r2SCAN gives GaTaO4 [Pnc2] (remark: signs depend on the cell's orientation) a piezoelectric strain coefficient (d15) of -16.9 pC/N, a piezoelectric strain coefficient (d24) of 19.8 pC/N, a piezoelectric strain coefficient (d31) of -1.5 pC/N, a piezoelectric strain coefficient (d32) of 1.9 pC/N and a piezoelectric strain coefficient (d33) of -1.4 pC/N.

r2SCAN predicts that Sr6Bi2O11 [P1] (remark: signs depend on the cell's orientation) has a piezoelectric strain coefficient (d31) of 0.2 pC/N, a piezoelectric strain coefficient (d32) of 0.0 pC/N, a piezoelectric strain coefficient (d33) of -0.2 pC/N, a piezoelectric strain coefficient (d34) of -0.3 pC/N, a piezoelectric strain coefficient (d35) of 1.1 pC/N and a piezoelectric strain coefficient (d36) of -0.3 pC/N.

r2SCAN predicts that Zn2SnSiP4 [I-4] (remark: signs depend on the cell's orientation) has a piezoelectric strain coefficient (d14) of -0.1 pC/N, a piezoelectric strain coefficient (d15) of -0.2 pC/N, a piezoelectric strain coefficient (d31) of -0.5 pC/N and a piezoelectric strain coefficient (d36) of 0.4 pC/N.

r2SCAN predicts that aluminium iodate (Al(IO3)3) [P63] (remark: signs depend on the cell's orientation) has a piezoelectric strain coefficient (d14) of -1.4 pC/N, a piezoelectric strain coefficient (d15) of 35.0 pC/N, a piezoelectric strain coefficient (d31) of -1.9 pC/N and a piezoelectric strain coefficient (d33) of 35.9 pC/N.

r2SCAN gives Ag2HgSiS4 [I-42m] (remark: signs depend on the cell's orientation) a piezoelectric strain coefficient (d14) of -22.1 pC/N and a piezoelectric strain coefficient (d36) of -4.5 pC/N.

r²SCAN+rVV10 and r²SCAN predicts that BaCa2SbAs [P4mm] (remark: signs depend on the cell's orientation) has a piezoelectric strain coefficient (d15) of 0.2 pC/N, a piezoelectric strain coefficient (d31) of 15.5 pC/N and a piezoelectric strain coefficient (d33) of -40.5 pC/N.

r²SCAN+U and HSE06 predicts that ScAlV2O6 [P1] (remark: signs depend on the cell's orientation) has a piezoelectric strain coefficient (d31) of 1.1 pC/N, a piezoelectric strain coefficient (d32) of 0.0 pC/N, a piezoelectric strain coefficient (d33) of -0.6 pC/N, a piezoelectric strain coefficient (d34) of -3.1 pC/N, a piezoelectric strain coefficient (d35) of -0.8 pC/N and a piezoelectric strain coefficient (d36) of -1.1 pC/N.

r²SCAN+rVV10 and r²SCAN gives Ba2Ag2AsP [P-6m2] (remark: signs depend on the cell's orientation) a piezoelectric strain coefficient (d22) of -0.5 pC/N.

r²SCAN+rVV10 and r²SCAN predicts that ordered Sn0.125Ge0.875Te [R3m] (remark: signs depend on the cell's orientation) has a piezoelectric strain coefficient (d15) of -129 pC/N, a piezoelectric strain coefficient (d22) of 42.0 pC/N, a piezoelectric strain coefficient (d31) of 12.8 pC/N and a piezoelectric strain coefficient (d33) of -60.2 pC/N.

r2SCAN gives Er3CuGeS7 [P63] (remark: signs depend on the cell's orientation) a piezoelectric strain coefficient (d14) of 2.1 pC/N, a piezoelectric strain coefficient (d15) of 7.1 pC/N, a piezoelectric strain coefficient (d31) of 17.7 pC/N and a piezoelectric strain coefficient (d33) of -52.4 pC/N.

r²SCAN+U and HSE06 gives CuAl2CrTi2S8 [Cm] (remark: signs depend on the cell's orientation) a piezoelectric strain coefficient (d11) of 1.7 pC/N, a piezoelectric strain coefficient (d12) of -1.0 pC/N, a piezoelectric strain coefficient (d13) of -0.2 pC/N, a piezoelectric strain coefficient (d15) of 2.9 pC/N, a piezoelectric strain coefficient (d24) of 1.4 pC/N and a piezoelectric strain coefficient (d26) of -5.4 pC/N.

r²SCAN+rVV10 and r²SCAN gives Zn2Sn2SbP3 [C2] (remark: signs depend on the cell's orientation) a piezoelectric strain coefficient (d34) of 0.4 pC/N and a piezoelectric strain coefficient (d36) of 0.6 pC/N.

r2SCAN predicts that SrB4S7 [Pmn21] (remark: signs depend on the cell's orientation) has a piezoelectric strain coefficient (d15) of 0.8 pC/N, a piezoelectric strain coefficient (d24) of 0.5 pC/N, a piezoelectric strain coefficient (d31) of -0.3 pC/N, a piezoelectric strain coefficient (d32) of -0.2 pC/N and a piezoelectric strain coefficient (d33) of 1.2 pC/N.

r²SCAN+U and HSE06 predicts that La3YFe4O12 [Pm] (remark: signs depend on the cell's orientation) has a piezoelectric strain coefficient (d31) of 0.9 pC/N, a piezoelectric strain coefficient (d32) of -0.3 pC/N, a piezoelectric strain coefficient (d33) of -1.0 pC/N and a piezoelectric strain coefficient (d35) of -0.5 pC/N.

r²SCAN and HSE06 gives La5Gd3O12 [P1] (remark: signs depend on the cell's orientation) a piezoelectric strain coefficient (d31) of 0.0 pC/N, a piezoelectric strain coefficient (d32) of -0.1 pC/N, a piezoelectric strain coefficient (d33) of -0.3 pC/N, a piezoelectric strain coefficient (d34) of -0.2 pC/N, a piezoelectric strain coefficient (d35) of -0.1 pC/N and a piezoelectric strain coefficient (d36) of -0.1 pC/N.

r2SCAN gives BaLaGa3O7 [Cmm2] (remark: signs depend on the cell's orientation) a piezoelectric strain coefficient (d15) of -6.9 pC/N, a piezoelectric strain coefficient (d24) of 15.9 pC/N, a piezoelectric strain coefficient (d31) of -1.0 pC/N, a piezoelectric strain coefficient (d32) of 1.6 pC/N and a piezoelectric strain coefficient (d33) of 1.8 pC/N.

r2SCAN gives Li3AlSiO5 [Pna21] (remark: signs depend on the cell's orientation) a piezoelectric strain coefficient (d15) of -3.6 pC/N, a piezoelectric strain coefficient (d24) of -3.6 pC/N, a piezoelectric strain coefficient (d31) of -3.1 pC/N, a piezoelectric strain coefficient (d32) of -3.9 pC/N and a piezoelectric strain coefficient (d33) of 8.3 pC/N.

r2SCAN gives ordered Sn0.5Ge0.25Si0.25 [I-42d] (remark: signs depend on the cell's orientation) a piezoelectric strain coefficient (d14) of 0.6 pC/N and a piezoelectric strain coefficient (d36) of 0.6 pC/N.

r2SCAN gives Ag2GeS3 [Cmc21] (remark: signs depend on the cell's orientation) a piezoelectric strain coefficient (d15) of -13.8 pC/N, a piezoelectric strain coefficient (d24) of -14.1 pC/N, a piezoelectric strain coefficient (d31) of -3.7 pC/N, a piezoelectric strain coefficient (d32) of -2.5 pC/N and a piezoelectric strain coefficient (d33) of 3.9 pC/N.

r²SCAN+rVV10 and r²SCAN predicts that ordered Ga0.75Al0.25Sb [P-43m] (remark: signs depend on the cell's orientation) has a piezoelectric strain coefficient (d14) of -4.2 pC/N.

r²SCAN+rVV10 and r²SCAN gives SnGe3S4 [Pm] (remark: signs depend on the cell's orientation) a piezoelectric strain coefficient (d11) of 10.3 pC/N, a piezoelectric strain coefficient (d12) of -1.8 pC/N, a piezoelectric strain coefficient (d13) of -2.0 pC/N, a piezoelectric strain coefficient (d15) of 3.7 pC/N, a piezoelectric strain coefficient (d24) of 1.3 pC/N and a piezoelectric strain coefficient (d26) of 6.8 pC/N.

r²SCAN+rVV10 and r²SCAN gives silicon monoselenide (SiSe) [Cmc21] (remark: signs depend on the cell's orientation) a piezoelectric strain coefficient (d15) of -5.7 pC/N, a piezoelectric strain coefficient (d24) of 3.8 pC/N, a piezoelectric strain coefficient (d31) of 1.0 pC/N, a piezoelectric strain coefficient (d32) of -7.1 pC/N and a piezoelectric strain coefficient (d33) of -4.4 pC/N.

r²SCAN+rVV10 and r²SCAN gives ZnInGaTeSe3 [P1] (remark: signs depend on the cell's orientation) a piezoelectric strain coefficient (d21) of 0.1 pC/N, a piezoelectric strain coefficient (d22) of 0.4 pC/N, a piezoelectric strain coefficient (d23) of -0.3 pC/N, a piezoelectric strain coefficient (d24) of -2.7 pC/N, a piezoelectric strain coefficient (d25) of -4.2 pC/N and a piezoelectric strain coefficient (d26) of 0.7 pC/N.

r2SCAN gives Zr3Ni3Sb4 [I-43d] (remark: signs depend on the cell's orientation) a piezoelectric strain coefficient (d14) of -17.5 pC/N.

r²SCAN+rVV10 and r²SCAN gives SrAg2SiSe4 [I222] (remark: signs depend on the cell's orientation) a piezoelectric strain coefficient (d14) of 5.3 pC/N, a piezoelectric strain coefficient (d25) of -0.3 pC/N and a piezoelectric strain coefficient (d36) of -1.3 pC/N.

PBEsol+U gives AgBiFe2O6(O2) [P1] (remark: signs depend on the cell's orientation) a piezoelectric strain coefficient (d21) of -4.1 pC/N, a piezoelectric strain coefficient (d22) of -14.3 pC/N, a piezoelectric strain coefficient (d23) of 10.2 pC/N, a piezoelectric strain coefficient (d24) of -39.5 pC/N, a piezoelectric strain coefficient (d25) of -13.1 pC/N and a piezoelectric strain coefficient (d26) of 14.7 pC/N.

r²SCAN+rVV10 and r²SCAN predicts that Sr2MgAs2 [Cmc21] (remark: signs depend on the cell's orientation) has a piezoelectric strain coefficient (d15) of -0.5 pC/N, a piezoelectric strain coefficient (d24) of -11.9 pC/N, a piezoelectric strain coefficient (d31) of 0.2 pC/N, a piezoelectric strain coefficient (d32) of -10.2 pC/N and a piezoelectric strain coefficient (d33) of 12.3 pC/N.

r²SCAN and HSE06 predicts that Na6MnS4 [P63mc] (remark: signs depend on the cell's orientation) has a piezoelectric strain coefficient (d15) of 9.3 pC/N, a piezoelectric strain coefficient (d31) of 4.0 pC/N and a piezoelectric strain coefficient (d33) of -9.7 pC/N.

r2SCAN gives CaAl2Sb2O7 [R32] (remark: signs depend on the cell's orientation) a piezoelectric strain coefficient (d11) of -1.0 pC/N and a piezoelectric strain coefficient (d14) of -4.9 pC/N.

r²SCAN+rVV10 and r²SCAN gives Al2Te5 [Cmc21] (remark: signs depend on the cell's orientation) a piezoelectric strain coefficient (d15) of 148 pC/N, a piezoelectric strain coefficient (d24) of 6.9 pC/N, a piezoelectric strain coefficient (d31) of 0.2 pC/N, a piezoelectric strain coefficient (d32) of -1.2 pC/N and a piezoelectric strain coefficient (d33) of 4.0 pC/N.

r2SCAN gives Li2ZnGeS4 [Pc] (remark: signs depend on the cell's orientation) a piezoelectric strain coefficient (d31) of -0.4 pC/N, a piezoelectric strain coefficient (d32) of 0.5 pC/N, a piezoelectric strain coefficient (d33) of -0.1 pC/N and a piezoelectric strain coefficient (d35) of 4.0 pC/N.

r2SCAN gives Sc2TiO5 [Cmc21] (remark: signs depend on the cell's orientation) a piezoelectric strain coefficient (d15) of -0.3 pC/N, a piezoelectric strain coefficient (d24) of 2.3 pC/N, a piezoelectric strain coefficient (d31) of 0.1 pC/N, a piezoelectric strain coefficient (d32) of -0.3 pC/N and a piezoelectric strain coefficient (d33) of 0.0 pC/N.